r2SCAN run on Ga2B3P5 [Imm2], neutral B vacancy (site 2 of 2), 30-atom cell finished: average outward displacement of the defect's nearest neighbors = -0.060 Å, max. displacement of host atoms = 0.316 Å
r2SCAN+rVV10 run on trigonal Ge4Ir [#152], Mn atom occupying a Ge lattice site (site 1 of 3), 1-in-24 replacement finished: D(E) averaged from about 0.4 eV below to about 0.4 eV above E_F = 0.241 states/eV per atom, near-E_F spin polarization = 5.27 %, total magnetic moment per cell = 4.082 μ_B, largest local magnetic moment (spin contribution) = 4.098 μ_B
rev-vdW-DF2 run on hexagonal As4Rh6Sr [#187], Si atom occupying an As lattice site (9-fold site), 1-in-12 replacement (remark: doubtful: it includes the strain energy of another functional's geometry) finished: ΔE_sub = -1.39 eV
r2SCAN run on hexagonal O11SrTa4 [#182], Mo atom occupying a Ta lattice site (site 2 of 2), 1-in-8 replacement (remark: doubtful) finished: computed width of the largest electronic gap close to E_F = 1.565 eV
PBEsol run on tetragonal Mo2NiTi3 [#123] finished: formation energy per atom = -0.21 eV atom⁻¹
r2SCAN+D3(BJ) run on Hf4TiS10 [P-3m1], Nb substituting for Ti, 1 in 4 finished: computed E_LUMO − E_HOMO = 0.000 eV
r2SCAN run on trigonal CGe3Si2 [#156], Ga atom occupying a Si lattice site (site 1 of 2), 1-in-18 replacement finished: D(E) averaged from about 0.4 eV below to about 0.4 eV above E_F = 0.070 states/eV per atom
PBEsol run on tetragonal Ga2La2Mg [#127] finished: D(E) averaged from about 0.4 eV below to about 0.4 eV above E_F = 1.078 states/eV per atom
PBEsol run on tetragonal AgAu4Mn [#123], (110) face, 9.5 Å thick film (remark: not the ground state) finished: D(E) averaged from about 0.2 eV below to about 0.2 eV above E_F = 0.468 states/eV per atom, near-E_F spin polarization = -17.91 %, largest local magnetic moment (spin contribution) = 4.132 μ_B
r2SCAN run on tetragonal Cr4W [#87], neutral interstitial O atom, supercell size: 25 atoms finished: max. displacement of host atoms = 0.378 Å
rev-vdW-DF2 run on triclinic Br2Pb3SeTe [#2] finished: computed bandgap energy = 0.98 eV
HSE06 run on orthorhombic Ba3OSi [#62], (001) face, 7.4 Å thick film finished: valence band maximum below the vacuum level = 1.78 eV
HSE12s run on Sc2Co3Al, (10-10) film, about 9 Å thick (on the ordered crystal's own axes), with Ni for the outermost Co finished: magnetic moment per atom = 0.63 μB/atom
r2SCAN run on monoclinic NiPt7Si8 [#6], Fe atom occupying a Pt lattice site (site 7 of 7), 1-in-14 replacement finished: cell length a = 5.482 Å, unit-cell parameter b = 3.556 Å, c = 11.87 Å, doped-site bond distance d_avg, averaged over the 10 nearest neighbours = 2.567 Å, volumetric strain based on volume per atom = -1.629 %
PBEsol+DMFT run on trigonal LiO9Ru2Sr3 [#147], W atom occupying a Sr lattice site (site 1 of 2), 1-in-9 replacement finished: maximum PM-phase persistent d-shell moment = 1.048 μ_B, maximum equal-time d-shell moment = 1.936 μ_B
vdW-DF2 run on zinc-blende ZnS [#216], Re atom occupying a Zn lattice site, 1-in-16 replacement (remark: doubtful) finished: total magnetic moment per cell = 0.001 μ_B, largest local magnetic moment (spin contribution) = 0.002 μ_B